At the ωB97M-V//ωB97X-D3(BJ) level, anion fragmentation (IrCl(PF3)⁻ → IrCl + PF3⁻, gas phase) (remark: not checked against measurements) shows a 0 K dissociation energy of 5.94 eV. At the optB88-vdW//rev-vdW-DF2 level, *CH3C(CH)CH2 → *CH3C(CH)CH + *H over W(110) (remark: not checked against measurements) shows a ΔE_rxn (species adsorbed separately) of -0.52 eV. At the LAK level, ScPdGa [Pnma, #62] (geometry optimized at the r²SCAN level, axis convention b < a < c) shows a ρ₀λ product along a (constant mean free path approximation) of 9.47 ×10⁻¹⁶ Ω m², a ρλ along the b axis at constant λ of 13.7 ×10⁻¹⁶ Ω m², a ρλ along the c axis at constant λ of 20.6 ×10⁻¹⁶ Ω m² and a resistivity × mean free path (constant MFP, based on direction-averaged conductivity) of 13.2 ×10⁻¹⁶ Ω m². According to r2SCAN molecular dynamics, one impact of a neutral 15 eV Ar atom on Si(100)-(2×1), with one F on each dimer atom (incident along the normal, on a line that passes 1.31 Å from Si 2.5 Å below the top and 0.63 Å from Si 3.9 Å below the top, slab at 0 K, depths below the host's highest atom, negative above it) (remark: one trajectory, not a mean) has an E_kin,slab(t = 265.6 fs) of 4.06 eV and an E_kin,slab(t = 307.6 fs) of 5.26 eV. At the rev-vdW-DF2 level, ZnF_ads → Zn_ads + F_ads on the (110) surface of molybdenum (remark: this method missed its lab check; the saddle is mainly another motion than the bond's breaking) shows a forward activation barrier from the adsorbed reactant of 0.04 eV. According to DFT-PBEsol, the edge dislocation of the (0001)⟨11-20⟩ slip system in Ti [P63/mmc, #194] (Burgers vector b = 1/3⟨11-20⟩, dislocation line ∥ ⟨1-100⟩, glide plane (0001), periodic dipole array, core–core distance 25 Å) (remark: not checked against measurements) has a dislocation line energy (core + elastic) of 0.673 eV/Å, a Kb²/4π of 0.264 eV/Å and a dislocation excess volume per unit length of 1.4 Å³/Å. According to optB88-vdW//r2SCAN+rVV10, Mo(CO)6 adsorbed on a full inhibitor layer of trichloro(propyl)silane (bound by Si(nPr)Cl3 + H* → SiC3H7Cl2* + HCl; 2.7 per nm²) on a-Al2O3 with a surface OH coverage of 7.2 per nm² (1.11 nm² periodic slab model) (remark: not checked against measurements; one patch of a glass that a learned potential made; the slab has a lower form) has a non-dissociative adsorption energy (negative if bound) of -0.96 eV. At the r2SCAN on r2SCAN+rVV10 geometries level, a C atom (in C10H30N5Ta; bonded to 3 H and N; one of 10 alike) of reacted Ta(NMe2)5 (split into C8H24N4Ta (on Ga and O) and C2H6N (on Ga)) on clean a-InGaZnO4 slab (coverage 0.86 × 10¹⁴ cm⁻²) (remark: one small patch, and a learned potential made the glass; other products may be lower) shows an initial-state Bader charge of C (no core hole) of 0.34 e, a Bader charge on core-ionised C, counting the hole's positive charge of -0.74 e, a number of electrons gained by the adsorbate on core-hole formation from Bader analysis, which overestimates the charge transfer of 0.11 and a max–min spread in initial-state C 1s chemical shifts among like atoms of 0.38 eV. At the transition-state theory on r2SCAN+rVV10 level, the reaction Ru(tmm)(CO)3 → Ru(tmm)(CO)2* + CO (Ru(tmm)(CO)3 = tricarbonyl(trimethylenemethane)ruthenium) on disordered RuO2 on Ru(0001) with an OH density of 3.8 nm⁻² (ruthenium native-oxide model) (surface cell area 1.57 nm², p = 10 Pa) (remark: this method missed its lab check on sticking probabilities; includes a change of the surface's moments; one patch of a glass that a learned potential made; other bonds change too; the adsorbed molecule has a nearly broken bond; the adsorbed product is no minimum; with estimated vibrations) shows a log10(net TOF / s⁻¹) at 150 °C, without competing reactions of -5.3, a log10(net TOF / s⁻¹) at 250 °C, without competing reactions of -4.6, a log10(net TOF / s⁻¹) at 350 °C, without competing reactions of -4.0 and a log10(net TOF / s⁻¹) at 450 °C, without competing reactions of -3.6. According to r2SCAN with HSE06 band edges, interstitial H in α-TeO2 [P41212] (remark: the host's gap may be too narrow; the carriers probably lie mostly on the host's atoms; not checked against measurements) has a transition level ε(−1/+1) measured from the VBM of 3.00 eV and a transition level ε(−1/+1) measured down from the CBM of 1.16 eV. According to DD-r2SCAN, a C substitutional on O (C(O)) in monoclinic Ga2O3 (3-coordinate O site, mean O–Ga bond length 1.91 Å, spin-only moments 1 μB (charge +3) and 0 μB (charge +2), charge +3 in a higher-lying local minimum) (remark: it has rearranged away from the named sites; one charge is never the lowest (negative U); the host also self-traps holes; such barriers missed their lab check, and real ones can be far lower) has a classical barrier for hole capture at charge state +2 (configuration-coordinate diagram) of 0.24 eV and a Marcus barrier for hole capture in charge state +2 of 0.14 eV. According to DFT-r2SCAN, polar orthorhombic HfO2 (space group 29) with cation-site Sc at 12.5% and compensating O vacancies on 3.12% of the O sublattice ((111) film, 0% biaxial strain, Hf28Sc4O62 SQS cell, single domain, axis 1 = long axis, axis 3 ∥ P (fluorite reference)) (remark: not checked against measurements) has an elastic stiffness constant C11 of 364 GPa, an elastic stiffness constant C22 of 396 GPa, an elastic stiffness constant C33 of 396 GPa, an elastic stiffness constant C23 of 128 GPa, an elastic stiffness constant C13 of 106 GPa and an elastic stiffness constant C12 of 140 GPa. At the rev-vdW-DF2 level, adsorbed CH2NCH2 on Ni/Si-terminated NiSi(111) shows a Bader charge on the adsorbate (net) of -1.64 e, a ΔΦ (after minus before adsorption) at one adsorbate per 1.16 nm² of -0.40 eV and a top harmonic vibrational frequency of the adsorbed species of 3006 cm⁻¹. According to r2SCAN ΔSCF on r2SCAN+rVV10 geometries, a Si atom (in Cl2Si; bonded to 2 Cl, and to Co and Si of the surface) of reacted SiHCl3 (split into Cl2Si (on Co and Si), H (on Si) and Cl (on Co and Si)) on clean CoSi2(111) surface with Si–Co–Si trilayer termination (coverage 0.91 × 10¹⁴ cm⁻²) (remark: not checked against measurements; other products may be lower) has a work-function-corrected Si 2p3/2 binding-energy shift (φ of the adsorbate-free surface added) relative to Si coordinated by H and 3 Cl in the free SiHCl3 molecule of -2.99 eV, an initial-state part of the Si 2p3/2 shift (relative to Si bonded to H and 3 Cl in gaseous SiHCl3, after adding the adsorbate-free surface's work function) of 0.13 eV and a final-state (screening) part of the Si 2p3/2 shift (relative to Si bonded to H and 3 Cl in gaseous SiHCl3, after adding the adsorbate-free surface's work function) of -3.12 eV. At the rev-vdW-DF2//r2SCAN+rVV10 level, the reaction O(surface) + 2 HF(g) → 2 F(surface) + H2O(g) on initially bare rutile-phase TiO2(110) with O replaced by F (2 F per O) at an areal density of 1.7 O nm⁻² (in-plane supercell area: 1.15 nm2) (remark: not checked against measurements; a rebuilt layer, which a real surface needn't reach; sensitive to the slab's thickness) shows a mean energy of reaction for building up this coverage from zero of -1.74 eV and a coverage-averaged reaction energy, 0.9 nm⁻² → this coverage of -1.67 eV. According to r2SCAN-D4//ωB97X-D3(BJ), the gas-phase ion-pair formation e⁻ + AlOCl2 → AlOCl⁺ + Cl⁻ + e⁻ (remark: not checked against measurements) has a thermochemical threshold at 0 K of 9.70 eV.